First-principles data

Q: What does r²SCAN give for orthorhombic perovskite potassium niobate (under +3.38% shear between [001] and [100])?
A: The static dielectric constant is 43.5.
Experiment gives unstrained KNbO3 (perovskite, Amm2) a static permittivity of 700 (298 K).

Task: estimate the r²SCAN result for ZrZnAl2 (P4/mmm) (at 1.5 GPa).
Answer: theoretical band gap 0.00 eV

Task: estimate the PBEsol result for triclinic Sc4La3BiO12 (P1) ((001) biaxial strain, ε = -1%).
Answer: lowest optical phonon at the zone centre (negative if imaginary) 24.06 cm⁻¹, mean electronic relative permittivity 5.402 and long-wavelength refractive index (mean over directions) 2.324

Q: What does DD-r2SCANH give for Ag2HfCl6 (P-31m)?
A: The theoretical band gap is 5.60 eV.

Task: estimate the PBEsol+DMFT result for orthorhombic TiSi3C4 (Amm2).
Answer: largest lasting moment of a d shell in the paramagnet 0.026 μB and largest instantaneous moment of a d shell 1.436 μB

Task: estimate the r2SCAN+SOC result for rhombohedral Pb2Sn2SeTe3 (R3m).
Answer: theoretical band gap 0.39 eV

Task: estimate the PBEsol result for orthorhombic Sc3Mo (Immm).
Answer: theoretical band gap 0.00 eV

Task: estimate the r2SCAN+SOC result for tetragonal TiNbSi (I4mm) (remark: doubtful: it includes the strain energy of another functional's geometry).
Answer: formation energy -0.46 eV/atom

Q: What does PBEsol give for orthorhombic K2Na2TiTe4 (C222) ((100)-plane biaxial strain: +2%, cell clamped out of plane)?
A: The energy relative to the unstrained cell is 1.518 meV/atom and the mean in-plane stress, positive in tension is 0.296 GPa.

Task: estimate the DD-RSH-CAM result for rhombohedral Ca3Zn3BiAs2H3 (R3).
Answer: theoretical band gap 1.89 eV

Task: estimate the PBEsol result for rhombohedral Y2In2Se (R-3m).
Answer: elastic constant C44 47.06 GPa, Drude plasma energy (mean over directions) 2.920 eV, Drude plasma energy (in the basal plane) 2.745 eV, Drude plasma energy (along c) 3.241 eV, resistivity times mean free path, ρλ (mean over directions) 35.33 10⁻¹⁶ Ω m² and resistivity times mean free path, ρλ (in the basal plane) 38.31 10⁻¹⁶ Ω m²

Task: estimate the HSEsol result for α-VIr (Cmmm) (-1.5% uniaxial strain along [100]).
Answer: density of states within about 0.2 eV of the Fermi level 0.149 states/eV per atom, energy relative to the unstrained cell 4.407 meV/atom and uniaxial stress, positive in tension -7.279 GPa

Task: estimate the optB88-vdW result for orthorhombic GaBNAs (Amm2).
Answer: electron effective mass 0.30 m_e

Task: estimate the r²SCAN result for monoclinic Ca2HfZrSbP3 (Pm) (under an applied pressure of 1 GPa).
Answer: density of states within about 0.2 eV of the Fermi level 0.141 states/eV per atom

Q: What does HSE06 give for K2Li2SeTe (P4mm)?
A: The volume is 27.2 Å³/atom.

Q: What does PBEsol give for tetragonal Sc5Co4Ni (P4/mmm) (under uniaxial strain of +2.4% in the [100] direction)?
A: The density of states within about 0.2 eV of the Fermi level is 0.529 states/eV per atom, the spin polarisation near the Fermi level is 23.87 %, the largest spin moment on one atom is 0.445 μB, the energy relative to the unstrained cell is 2.915 meV/atom and the uniaxial stress, positive in tension is 2.954 GPa.

Q: What does r²SCAN give for NaLi2BiBr6 (R-3) (+2.25% biaxial strain in the (0001) plane, other dimensions held)?
A: The energy relative to the unstrained cell is 4.109 meV/atom and the mean in-plane stress, positive in tension is 0.946 GPa.

Q: What does r²SCAN give for orthorhombic K2NaSbS2Se2 (Fmm2)?
A: The density is 3.226 g/cm³, the mean distance to the nearest neighbour is 2.673 Å, the lattice constant a is 11.19 Å, the lattice constant b is 11.26 Å, the lattice constant c is 7.272 Å and the mean distance from Na to its 6 nearest neighbours is 3.154 Å.

Q: What does PBEsol give for cubic zinc sulfide ((111) biaxial strain, ε = -0.5%)?
A: The theoretical smallest direct gap is 2.104 eV.
Experiment gives ZnS (sphalerite, F-43m) a band gap of 3.8 eV (p-type).

Task: estimate the GLLB-SC result for trigonal SrCa2As2 (P-3m1).
Answer: theoretical smallest direct gap 3.334 eV

Q: What does PBEsol give for tetragonal KBSiS4 (I-4) (remark: doubtful)?
A: The hole mass (harmonic mean over directions) is 1.143 m_e.

Q: What does PBEsol give for rhombohedral WTa2VC3 (R3m)?
A: The formation energy is -0.47 eV/atom.

Q: What does rVV10 give for orthorhombic SnZnSeTe (Pmn21)?
A: The volume is 30.7 Å³/atom.

Task: estimate the rVV10 result for rhombohedral ordered InSe0.75S0.25 (R3m) ((0001) biaxial strain, ε = +2%).
Answer: volume 30.4 Å³/atom